PET-OMAD-S (machine-learned potential) predicts that a (010)-oriented Zr2Ti2NbN5 surface (space group Immm) (8.8 Å thick layer) has a surface energy of 1.2 J/m2. PET-OMAD-S (machine-learned potential) predicts that a (010)-oriented Nb2S5 surface (space group Pmmn) (22.6 Å thick layer) has a surface energy of 0.6 J/m2. PET-OMAD-S (machine-learned potential) predicts that a (11-20)-oriented WC-type niobium nitride surface (5.9 Å thick layer) has a surface energy of 2.8 J/m2. GGA-PBEsol predicts that a (110)-oriented rock-salt aluminum nitride surface (15.7 Å thick layer) has a surface energy of 3.4 J/m2. GGA-PBE gives a (010)-oriented cryolite-type Na3ScCl6 surface (14.4 Å thick layer) a surface energy of 0.2 J/m2. r2SCAN meta-GGA predicts that the (100) surface of MgFeF4 (space group Cmmm) (10.0 Å film) (remark: doubtful: it includes the strain energy of another functional's geometry) has a surface energy of 0.6 J/m2. GGA-PBEsol gives the (100) surface of GaAl2AsSb2 (space group Imm2) (6.4 Å film) a surface energy of 0.7 J/m2. Buckingham (force field) predicts that a (10-11)-oriented titanium dioxide surface (space group P3121) (3.9 Å thick layer) has a surface energy of 0.6 J/m2. In the lab, TiO2 (rutile, P42/mnm) shows a mean surface energy of 2.2 J/m² (calorimetry).